Calculations on LN-type ZnSnO3 (temperature: 300, bands: hse06, carriers: electrons, doping: 19) with r²SCAN's bands fitted to HSE06's (with spin-orbit coupling) yield a band gap of the bands used, in HSE06 with spin-orbit coupling of 3.14 eV. Calculations on YMg4Nb3 (space group P4/mmm) with DFT-r2SCAN yield an energy of formation of 0.04 eV per atom. Calculations on the (10-17) surface of TbThSe2 (space group R-3m) with DFT-PBEsol yield a work function of 3.17 eV. Calculations on NaAlBiSb3 (space group Pnma) (temperature: 600, bands: hse06, carriers: electrons, doping: 19) with AMSET without the carriers' screening of phonons (r²SCAN's bands fitted to HSE06's, with spin-orbit coupling) yield a Seebeck coefficient with 10¹⁹ electrons per cm³ at 600 K by AMSET of -286 μV/K, a peak power factor with electrons at 600 K by AMSET of 21.5 μW/(cm K²), a peak power factor with electrons at 600 K by AMSET along the best axis of 34.1 μW/(cm K²), a ratio of the best axis's peak power factor with electrons at 600 K by AMSET to the worst axis's at that doping of 49.8 and a peak figure of merit with electrons at 600 K for an assumed lattice of 0.79. With DFT-r2SCAN, we obtain for BaHf2N3 (space group P-3m1) a volume of 14.2 Å³ per atom. Calculations on Be2PN3 (space group Cmc21) (temperature: 300) with DFT-HSE06 yield a lattice thermal conductivity in its best direction at 300 K by the Boltzmann equation in HSE06 of 143.72 W/(m K), a mean lattice thermal conductivity with one isotope of each element at 300 K by the Boltzmann equation in HSE06 of 121.36 W/(m K), a share of the heat-carrying phonons' scattering that is by four-phonon collisions at 300 K by the Boltzmann equation in HSE06 of 3.0 %, a free path beyond which half of the heat is carried at 300 K by the Boltzmann equation in HSE06 of 144.9 nm, a lattice thermal conductivity along a at 300 K by the Boltzmann equation in HSE06 of 101.60 W/(m K) and a lattice thermal conductivity along b at 300 K by the Boltzmann equation in HSE06 of 118.10 W/(m K). Calculations on CdGa2GeAs4 (space group P222_1) with r²SCAN+rVV10 yield a volume of 23.7 Å³ per atom. Calculations on CaTeO3 (space group Pnma) (temperature: 300) with DFT-r2SCAN yield a lattice thermal conductivity in r2SCAN at 300 K in the best direction of 4.89 W/(m K), a mean lattice thermal conductivity with one isotope of each element at 300 K by the Boltzmann equation in r2SCAN of 4.76 W/(m K), a share of the heat-carrying phonons' scattering that is by four-phonon collisions at 300 K by the Boltzmann equation in r2SCAN of 4.7 %, a free path beyond which half of the heat is carried at 300 K by the Boltzmann equation in r2SCAN of 21.5 nm, a lattice thermal conductivity along a at 300 K by the Boltzmann equation in r2SCAN of 4.54 W/(m K) and a lattice thermal conductivity along b at 300 K by the Boltzmann equation in r2SCAN of 4.89 W/(m K). Calculations on La3ThSi8 (space group P6/mmm) with DFT-r2SCAN yield a shear modulus of 30.4 GPa and a Young's modulus of 82 GPa. With DFT-r2SCAN, we obtain for the (111) surface of KTeO3 (space group Fm-3m) an ionization potential of 4.57 eV. Calculations on In2SeS (space group P2_12_12_1) with r²SCAN+rVV10 yield a change of the mean refractive index with pressure of 194.67 10⁻³ per GPa, a largest stress-optic coefficient of 138.4 per TPa, a largest acousto-optic figure of merit for longitudinal sound of 1191.9 10⁻¹⁵ s³/kg and a largest Brillouin figure n⁷p²/ρv of 7582.9 10⁻⁹ m² s/kg. Calculations on MoO3 (space group P6_3) with HSEsol yield an energy of formation of -1.85 eV per atom. When MoO3 (Pnma) is measured, the formation enthalpy is -180 kcal/mol. Calculations on Gd2Y2O4TeF2 (space group R-3m) with r²SCAN with the gap of HSE06, with independent particles yield a film's extinction coefficient k at 193 nm of 1.00 and a film's refractive index n at 193 nm of 2.61. Calculations on AgCu3O2 (space group R-3m) (temperature: 900, bands: hse06, carriers: electrons, doping: 19) with r²SCAN's bands fitted to HSE06's (with spin-orbit coupling) yield a band gap of the bands used, in HSE06 with spin-orbit coupling of 1.82 eV. With r²SCAN+rVV10, we obtain for Rb2PdP2 (space group Cmcm) a volume of 28.1 Å³ per atom. With DFT-r2SCAN, we obtain for the (12-32) rhombohedral BaTiO3 surface a surface energy of 1.06 J/m².